First-principles data

rev-vdW-DF2 gives the loss of one H atom from adsorbed CH2OH to the Rh(100) surface, leaving HCHO* and H* (remark: this method missed its lab check) an activation barrier from the adsorbed reactant of 0.58 eV. rev-vdW-DF2 predicts that the reaction HCOOH* → COOH* + H* on Ir(111) precovered with 7.8 Cl per nm² (1.03 nm² cell) (remark: this method missed its lab check on clean surfaces' barriers; the layer rearranges into a higher form than its reference, and a lower one may exist; the search may have missed a lower arrangement of the layer) has an activation barrier from the adsorbed reactant of 0.62 eV, a reverse activation barrier from the separately adsorbed products of 0.89 eV and an energy of the transition state relative to the gas-phase reactant of 0.33 eV. RPBE//rev-vdW-DF2 predicts that the dissociation step *Mo(CH2CHCHCH2)2 → *Mo(CH2CHCHCH2) + *CH2CHCHCH2 on the (110) facet of Mo (remark: the barrier may be too low, as DFT didn't follow the whole path; the barrier may be far too high, as the path may not begin at the reactant's lowest pose) has an activation barrier from the adsorbed reactant of 0.75 eV. r2SCAN+rVV10//rev-vdW-DF2 predicts that the loss of one H atom from adsorbed Ru(CH2CHCH2)2 to the Ru(0001) surface, leaving Ru(CH2CHCH2)(CH2CCH2)* and H* (remark: the same calculation in rev-vdW-DF2 missed its lab check) has an activation barrier from the adsorbed reactant of 0.55 eV.